We ran HISS on one added water molecule (whole or as two hydroxyls) in amorphous InGaZnO4 of low density (5.24 g/cm³) (at a site beside a void where it rests at charge 0 as two hydroxyls, with O bonded to Zn at 2.04 Å, In at 2.21 Å, Zn at 2.27 Å, and O bonded to Zn at 1.98 Å, In at 2.15 Å) (remark: a learned potential made the glass; not checked against measurements, and a related check on crystals missed; one site in one model) and found that its ΔE(molecule → 2 OH) is -0.58 eV.

When a single water molecule incorporated molecularly or as two hydroxyl groups in amorphous indium gallium zinc oxide (In:Ga:Zn = 4:1:1) (at a site beside a void where it rests at charge 0 as two hydroxyls, with O bonded to Zn at 2.08 Å, In at 2.26 Å, In at 2.26 Å, and O bonded to In at 2.09 Å, In at 2.17 Å) is calculated with HISS (remark: a learned potential made the glass; not checked against measurements, and a related check on crystals missed; one site in one model), the ΔE(molecule → 2 OH) is -0.68 eV.